DFT results

At the ωB97X-D3(BJ) level, an intermediate of the gas-phase ligand exchange Sc(Me-amd)3 + BH3 → ScH(Me-amd)2 + BH2N(C(CH3)(NCH3))(CH3) (singlet, with both the old and the new bonds; Me-amd: N,N'-dimethylacetamidinate) shows a d(Sc–N) for the bond broken by the reaction of 2.20 Å, a Mayer bond order of the reaction's scissile Sc–N bond of 0.43, a d(B–H) for the bond broken by the reaction of 1.25 Å, a Mayer bond order of the reaction's scissile B–H bond of 0.75, a d(Sc–H) for the bond formed by the reaction of 2.11 Å and a Sc-H Mayer bond order (bond formed by the reaction) of 0.22.

According to ωB97X-D3(BJ), the gas-phase protolysis Sc(Me-amd)Cp2 + HCl → ScCp2Cl + HMe-amd (HMe-amd: N,N'-dimethylacetamidine, Me-amd: N,N'-dimethylacetamidinate) has a length of the reacting Sc–N bond in the first reactant of 2.18 Å, a BO_Mayer(Sc–N) of the reacting bond in reactant 1 of 1.16, a Hirshfeld charge of Sc in the first reactant of 0.42 e, a length of the hydrogen–chlorine bond that reacts in the second reactant of 1.28 Å and a BO_Mayer(H–Cl) of the reacting bond in reactant 2 of 0.99.